[CHGNet 0.3.0+D3(BJ) (machine-learned potential)] delta-gallium(II) selenide (remark: without LO-TO splitting): highest-frequency Γ mode without LO–TO splitting = 209 cm^-1; vs observed: GaSe (ε, P-6m2): highest zone-centre phonon 308 cm⁻¹ (298 K, A1' mode, Raman)
[r²SCAN+D3(BJ)] Hf4 S6 Se4 Ti1 (space group P3m1, No. 156): directional harmonic mean hole mass ⟨1/mh*⟩⁻¹ = 0.225 m0
[r²SCAN] Ge2 Ta1 Ti2 Zr1 (space group P4mm, No. 99): volume per atom = 17.1 Å^3/atom
[PBEsol] As1 Mg1 Na1 (space group F-43m, No. 216): min. optical phonon freq. at Γ (imag. as negative) = 206.4 cm^-1, direction-averaged lattice contribution to the thermal conductivity at 300 K = 4.931 W/m·K, isotopically pure lattice thermal conductivity κ_pure at 300 K, averaged over x, y and z = 4.967 W/m·K
[LDA] Ge2 Pd1 Zr1 (space group P4/nmm, No. 129), lattice fixed to that of ZrAuGe2 (remark: doubtful): DOS within ~0.2 eV of EF = 0.572 states/eV per atom
[HSE06] LaAgGa2 (space group R-3m) (remark: without LO-TO splitting): highest-frequency Γ mode without LO–TO splitting = 184 cm^-1
[PBEsol] Nb2PtCu (space group I4/mmm): direction-averaged ρλ = 7.627 10⁻¹⁶ Ω m², ρλ figure of merit for basal-plane transport = 6.403 10⁻¹⁶ Ω m², ρ × λ parallel to the c axis = 12.35 10⁻¹⁶ Ω m², Voigt-Reuss-Hill Poisson ratio ν_VRH = 0.340
[PBEsol] O8 Sn1 Ti3 (space group Immm, No. 71): ω_max(Γ) of the simulation cell = 775.1 cm^-1